According to DFT-r2SCAN, trigonal Zr32O9N27 (No. 156) has a density of 6.81 g/cm³, an energy above competing phases of 62 meV/atom, a cohesive energy of 7.19 eV/atom and a states at Fermi level of 0.13 per eV per atom.
According to DFT-r2SCAN, delafossite CuAlO2 (No. 166) has a density of 5.14 g/cm³, an energy above competing phases of -27 meV/atom and a cohesive energy of 5.58 eV/atom. In experiments on it, the density is 5.06 g/cm³ (delafossite).
According to DFT-r2SCAN, trigonal titanium cadmium boride Ti3Cd2B4 (No. 164) has a density of 6.22 g/cm³, an energy above competing phases of 18 meV/atom, a cohesive energy of 5.30 eV/atom and a states at Fermi level of 0.23 per eV per atom.
According to r2SCAN+rVV10, 2H-NbS2 (no spin) has a density of 4.49 g/cm³, a cohesive energy of 5.52 eV/atom and a states at Fermi level of 0.912 per eV per atom. In experiments on NbS2 (hexagonal, P63/mmc), the density is 4.41 g/cm³. In experiments on NbS2 (phase not stated), the cohesive energy is 5.68 eV per atom.
According to r2SCAN+rVV10, tetragonal BaIrGeO (No. 129) has a density of 9.22 g/cm³, an energy above competing phases of 5 meV/atom, a cohesive energy of 5.79 eV/atom and a states at Fermi level of 0.15 per eV per atom.
According to r2SCAN+rVV10, orthorhombic copper mercury iodide Cu3Hg2I7 (No. 20) has a density of 6.18 g/cm³, an energy above competing phases of 14 meV/atom and a cohesive energy of 2.25 eV/atom.
At the r2SCAN+rVV10 level, NiAuAl (P4/nmm) shows a density of 11.45 g/cm³, an energy above competing phases of 64 meV/atom, a cohesive energy of 4.54 eV/atom and a states at Fermi level of 0.37 per eV per atom.
According to r2SCAN+rVV10, hexagonal indium oxide In2O (No. 186) (no spin) has a density of 7.02 g/cm³, a cohesive energy of 3.48 eV/atom and a states at Fermi level of 0.126 per eV per atom. In the lab, In2O (phase not stated) shows a density of 6.99 g/cm³.
According to DFT-r2SCAN, monoclinic Ga9Ge2SiBiAs5 (No. 5) has a density of 5.40 g/cm³, an energy above competing phases of 98 meV/atom, a cohesive energy of 3.19 eV/atom and a states at Fermi level of 0.26 per eV per atom.
According to r2SCAN+rVV10, tetragonal potassium rhodium telluride KRh14Te2 (No. 123) has a density of 10.17 g/cm³, an energy above competing phases of 57 meV/atom, a cohesive energy of 5.26 eV/atom and a states at Fermi level of 1.02 per eV per atom.
According to DFT-r2SCAN, tetragonal KNaUSiO6 (No. 84) has a density of 4.89 g/cm³, an energy above competing phases of 9 meV/atom and a cohesive energy of 5.82 eV/atom.
At the r2SCAN+rVV10 level, orthorhombic thallium tantalum molybdenum nitride TlTa7Mo2N10 (No. 31) shows a density of 13.01 g/cm³, an energy above competing phases of 68 meV/atom, a cohesive energy of 7.14 eV/atom and a states at Fermi level of 0.07 per eV per atom.
According to DFT-r2SCAN, Li3YB2N4 (P-3m1) has a density of 2.80 g/cm³, an energy above competing phases of 66 meV/atom and a cohesive energy of 5.22 eV/atom.
According to DFT-r2SCAN, orthorhombic Rb-Ca-Au compound RbCa2Au4 (No. 71) has a density of 8.52 g/cm³, a cohesive energy of 3.28 eV/atom and a states at Fermi level of 0.29 per eV per atom.
At the r2SCAN+rVV10 level, trigonal Cs-Sr compound Cs2Sr7 (No. 164) shows a density of 2.62 g/cm³, a cohesive energy of 1.65 eV/atom and a states at Fermi level of 0.639 per eV per atom.
At the DFT-r2SCAN level, rhombohedral hafnium gallium lead carbide Hf6Ga2Pb3C3 (No. 166) shows a density of 11.64 g/cm³, an energy above competing phases of 36 meV/atom, a cohesive energy of 6.04 eV/atom and a states at Fermi level of 0.26 per eV per atom.